Simulation summary

DFT (r2SCAN) run on spinel Hf3N4 finished: energy relative to the I-43d structure = -64.35 meV/atom
DFT (PBEsol) run on Ba2SrPbSe4 (space group No. 10), under biaxial strain of +0.75% in the (001) plane finished: lowest optical phonon at the zone centre (negative if imaginary) = 39.79 cm⁻¹, mean electronic relative permittivity = 6.882, long-wavelength refractive index (mean over directions) = 2.623
mBEEF run on Al4CN2O (space group I-42m) finished: computed band gap = 2.6 eV
DD-r²SCANH+SOC run on ordered BaLaAgSe0.5S2.5 (space group No. 8) finished: computed band gap = 2.6 eV
hybrid DFT (HSE06) run on K3TeO4Cl (space group No. 215) finished: computed band gap = 5.1 eV
DFT (r2SCAN) run on ordered In0.5Al0.5Zn (space group No. 123) (remark: without LO-TO splitting) finished: highest zone-center phonon = 235 cm-1
DFT (r2SCAN) run on NiCu4 (space group No. 87), under biaxial strain of -1.2% in the (001) plane finished: volume = 11 Å³/atom
DFT (PBEsol) run on ordered Mg0.5Cd0.5Te (space group No. 160), under uniaxial strain of -3% in the [0001] direction finished: computed band gap = 1.2 eV
DFT (r2SCAN) run on ordered Mg0.5Cd0.5S0.5Se0.5 (space group No. 25), under biaxial strain of +1.6% in the (010) plane finished: lowest optical phonon at the zone centre (negative if imaginary) = 67.05 cm⁻¹, mean lattice thermal conductivity at 300 K = 9.789 W/(m K), mean lattice thermal conductivity at 300 K with a single isotope of each element = 10.19 W/(m K)
DFT-LDA run on ordered Ge0.25Sn0.75S1.75Se0.25 (space group No. 156) finished: computed band gap = 0.2 eV
DFT (r2SCAN) run on KIrSe2 (space group R3m) finished: formation energy = -0.8 eV/atom
DFT (PBEsol) run on AgSnSb2 (space group No. 65) finished: density = 7.676 g/cm³, mean distance to the nearest neighbour = 2.833 Å, lattice constant a = 5.890 Å, lattice constant b = 8.258 Å, lattice constant c = 4.181 Å, mean distance from the Ag site to its 6 nearest neighbours = 2.845 Å